Simulation summary

crystal & symmetry & case & method & remark & result & experimental value \\
\hline
Sb$_4$Bi$_3$I$_3$ & C2/m & - & DFT-PBEsol & - & volume 36 Å³/atom & - \\
La2CrO6 & I-42m & - & PBEsol+U & doubtful & hole mass (harmonic mean over directions) 2.352 m_e & - \\
In4GaAl2P7 & R3m & at 2 GPa & SCAN & - & volume 23 Å³/atom & - \\
Cr$_3$WO$_{12}$ & Pm & +3% biaxial (001) strain at constant perpendicular cell length & r2SCAN+rVV10 & - & theoretical band gap 1.2 eV & - \\
TaBe$_{12}$ & I4/mmm & +1.5% biaxial strain parallel to (100) & DFT-PBEsol & - & lattice constant c 4.262 Å; density 4.165 g/cm³; mean distance to the nearest neighbour 2.183 Å; shortest distance from Ta to its first shell of neighbours 2.561 Å; longest distance from Ta to its first shell of neighbours 2.810 Å; strain normal to the (100) plane -0.215 % & unstrained TaBe12 (I4/mmm): density 4.18 g/cm³ (given as specific gravity); unstrained TaBe12 (ThMn12 type, I4/mmm): a = 7.322, c = 4.247 Å (X-ray diffraction) \\
Sr2ZrSnO6 & P4mm & - & rigid-ion Morse (force field) & - & lowest optical phonon at the zone centre (negative if imaginary) 81.06 cm⁻¹ & - \\
InAlO3 & P63/mmc & - & SevenNet-l3i5 (machine-learned potential) & - & volume 11 Å³/atom & - \\
zinc-blende BP & F$\bar{4}$3m & - & DFT-PBEsol & - & static dielectric constant 9 & static permittivity 11 (zincblende, 300 K) \\